Simulation summary

A sheet of SnSe2 (two layers, parallel, Se over Sn) was studied in HSE06@PBE, where its CBM depth below vacuum equals 5.23 eV.
A sheet of Ga₂TeSe (parallel-stacked bilayer, Te on top of Ga) was studied in DFT-LDA (remark: doubtful), where its CBM depth below vacuum equals 4.66 eV.
A sheet of cadmium dichloride (CdCl₂) (bilayer, 180° twist, Cl on top of Cl) was studied in HSE03, where its CBM depth below vacuum equals 3.79 eV.
A sheet of tungsten(IV) telluride (WTe₂) (bilayer, 180° twist, Te above a hollow site) was studied in r2SCAN+rVV10, where its CBM depth below vacuum equals 3.74 eV.
A sheet of GaInTe₂ (bilayer, 180° twist, Te on top of Te) was studied in PBE+D3(BJ) (remark: doubtful), where its CBM depth below vacuum equals 3.95 eV.
Within DFT-LDA, a sheet of molybdenum(IV) telluride (MoTe₂) (parallel-stacked bilayer, Te on top of Te) is found to have a CBM depth below vacuum of 4.03 eV.
Within optB86b-vdW, a sheet of SnSSe (parallel-stacked bilayer, S on top of Se) (remark: doubtful) is found to have a CBM depth below vacuum of 5.26 eV.
A sheet of moly disulfide (MoS₂) was studied in PBE+D3(BJ), where its CBM depth below vacuum equals 4.16 eV.
Within vdW-DF2, a sheet of GaInSSe (2L, θ = 0°, S-over-hollow registry) (remark: doubtful) is found to have a CBM depth below vacuum of 4.38 eV.
A sheet of BiSbSTe₂ (parallel-stacked bilayer, Te on top of S) was studied in DFT-LDA (remark: doubtful), where its CBM depth below vacuum equals 5.93 eV.
A sheet of SnSb2Te4 was studied in rVV10, where its CBM depth below vacuum equals 4.48 eV.
A sheet of bismuth sulphide (Bi₂S₃) (parallel-stacked bilayer, S on top of S) was studied in revPBE+D3(BJ), where its CBM depth below vacuum equals 5.13 eV.
A sheet of Bi₂SSe₂ (parallel-stacked bilayer, Se on top of Bi) was studied in r2SCAN+rVV10, where its CBM depth below vacuum equals 5.01 eV.
Within PBE+D3(BJ), a sheet of platinum disulphide (PtS₂) (bilayer, 180° twist, S on top of S) is found to have a CBM depth below vacuum of 4.65 eV.
A sheet of Sc₂CdSe₄ (180°-twisted bilayer, Se-on-Sc stacking) was studied in PBE+D3(BJ) (remark: doubtful), where its CBM depth below vacuum equals 4.12 eV.
Within RPBE, a sheet of PtSSe (two layers, parallel, S over Se) (remark: doubtful) is found to have a CBM depth below vacuum of 3.95 eV.
A sheet of Bi₂SeTe₂ (parallel-stacked bilayer, Te on top of Bi) was studied in vdW-DF-cx, where its CBM depth below vacuum equals 4.53 eV.
Within HSE, a sheet of SbBiSeTe₂ (180°-twisted bilayer, Te-on-Se stacking) (remark: doubtful) is found to have a CBM depth below vacuum of 4.23 eV.
A sheet of gallium monosulfide (GaS) was studied in PBE+D3, where its CBM depth below vacuum equals 3.50 eV.
A sheet of BeSiCS (two layers, turned 180°, S over C) was studied in PBEsol+D3(BJ) (remark: doubtful: the smearing may have much effect on the result), where its CBM depth below vacuum equals 4.55 eV.
Within LDA+U, a sheet of CoO2 is found to have a CBM depth below vacuum of 7.68 eV.
Within HSE03, a sheet of SbNbC₂ (remark: doubtful) is found to have a CBM depth below vacuum of 5.12 eV.
A sheet of indium(II) sulfide (InS) (bilayer, 180° twist, S above a hollow site) was studied in PBE+D3(BJ), where its CBM depth below vacuum equals 4.72 eV.
A sheet of dibismuth tritelluride (Bi₂Te₃) was studied in PBE+D3(BJ), where its CBM depth below vacuum equals 4.30 eV.